DFT results

Task: estimate the PET-OMat-S (machine-learned potential) result for Sn₃TlN (space group Pm3̄m).
Answer: formation energy from the elements 0.4 eV/atom

Q: What does GGA-PBEsol give for NbZr₂N₃ (space group P3̄m1) (same cell size and shape as HfZr₂N₃)?
A: The ⟨dNN⟩ is 2.257 Å and the average of the 6 shortest interatomic distances from the Nb site is 2.236 Å.

Q: What does revPBE give for Pt₂Sb₃ (space group P6₃/mmc)?
A: The calculated energy band gap is 0.0 eV.

Q: What does revTPSS give for ordered ScTa₀.₅Nb₀.₅O₄ (space group P2)?
A: The average electron effective mass is 2.05 m_0.